Simulation summary

In4 S4 Se1 Te1 (Imm2); PBEsol; Voigt–Reuss–Hill shear modulus: 10.68 GPa; Young's modulus (Voigt–Reuss–Hill average): 26.50 GPa; polycrystalline Poisson's ratio ν (Hill average): 0.240; polycrystalline longitudinal sound velocity: 2.701 km s⁻¹; polycrystalline transverse sound velocity: 1.580 km s⁻¹
Li3 Na1 S4 Sr2 (Cm), using the NaLi3Sr2Se4 cell parameters; r2SCAN; static k value: 13.3
Bi1 I6 In2 Li1 (R3); r2SCAN; E_form: -0.81 eV per atom
wurtzite GaP (P63mc); r2SCAN; static k value: 11.1 [measured: GaP (zincblende, F-43m): static permittivity 11.1 (300 K)]
As1 Ba1 O8 P1 Zr1 (Cm), (001) biaxial strain, ε = -0.8%; PBEsol (remark: without LO-TO splitting); top zone-centre optical mode: 1125 cm^-1
3R-cuprous aluminate, (11-20) biaxial strain, ε = -1%; r2SCAN; strain-induced change in total energy: 3.495 meV atom⁻¹; mean biaxial stress (tension positive): -5.337 GPa
C2 N2 V1 W3 (R-3m); PBEsol; V/N: 9.8 A^3/atom
K3P (potassium phosphide) (P63/mmc); BLYP; theoretical E_gap: 0.23 eV
Br4 Cs1 Li3 (Pm-3m); PBEsol; bulk elastic modulus: 19 GPa
NbRuIrCo (Pmmm), at 1.5 GPa; HISS; V/N: 13.3 A^3/atom
Lu2Se3 (C2/c); PBEsol (remark: doubtful); static k value: 19.2
BaO (barium oxide) (F-43m); mBEEF; theoretical direct gap E_g,dir: 4.288 eV [measured: BaO (NaCl type, Fm-3m): smallest direct gap 3.98 eV (single crystal, 2 K, direct gap at X point)]
Ge1 S1 Sc2 (P63/mmc); PBEsol; mean density of states in a window of roughly ±0.2 eV centred on E_F: 0.460 states/eV per atom; Voigt–Reuss–Hill shear modulus: 36.04 GPa; Young's modulus (Voigt–Reuss–Hill average): 95.11 GPa; C11: 104.9 GPa; C12: 71.42 GPa; C13: 70.88 GPa
Pb1 S1 Se1 Sn1 (P21/m); r2SCAN; lattice parameter along the a axis: 7.388 Å; unit-cell parameter b: 4.248 Å; unit-cell edge length c: 7.475 Å; crystal density: 6.596 g cm⁻³; nearest-neighbor distance averaged over all atoms: 2.795 Å; interaxial angle β in the conventional cell: 110.3 deg
Cs2 Ga1 I4 Na1 (P2/m); PET-OMat-S (machine-learned potential); bulk elastic modulus: 11 GPa
Cr2Fe (Cmcm); LDA; mean density of states in a window of roughly ±0.2 eV centred on E_F: 1.360 states/eV per atom; DOS spin polarization near E_F: 34.34 %; largest local magnetic moment (spin contribution): 1.257 μB